Computed values

- non-crystalline InGaZnO₄ formed by cooling at 270 kelvin per picosecond, O atom (bonded to 1 In, 1 Ga and 1 Zn; to 1 In, 1 Ga and 2 Zn without the defect; 2.88 Å from the defect) at interstitial H (charge -1; as H on metal; nearest metals Zn at 1.7 Å, Zn at 1.7 Å, Zn at 2.4 Å, Zn at 2.5 Å and Zn at 3.0 Å): DFT (r2SCAN) (remark: such values missed their lab check; a learned potential made the glass; usually not the lowest form at this charge) ¹⁷O quadrupolar coupling constant C_Q -4.44 MHz, EFG asymmetry parameter η 0.82